Compound  Symmetry  System  Theory  Remark  Surface energy γ [J m-2]
GaPt2LaSi(100) surface  P4/nmm, no. 129  -  r²SCAN  -  1.22
TiLa2N3(11-1) surface  C2/c, no. 15  -  r²SCAN  -  1.19
Hf3GeO8  I-42m  (112) surface  r2SCAN+rVV10  -  1.79
MnGaAl  Amm2  (100) surface  r²SCAN  -  1.40
CoTi5(023) surface  Cmcm, no. 63  spin polarisation off  r²SCAN  -  2.05
Bi7Nd3(010) surface  Immm, no. 71  -  r2SCAN+rVV10  -  0.74
chromium dinitride(10-11) surface  P6_3/mmc, no. 194  spin polarisation off  r²SCAN  -  2.73
pyrochlore Ru2In2O7(331) surface  -  -  r²SCAN  may be polar  1.47
TaMoN  P4/nmm  (001) surface  GGA-PBEsol  -  1.51
PtCo3(111) surface  Pm-3m, no. 221  -  r²SCAN  -  2.06
Zn12Pd3Mn(113) surface  P4/mmm, no. 123  -  GGA-PBEsol  -  1.25
IrGe(010) surface  Pnma, no. 62  -  r²SCAN  -  1.72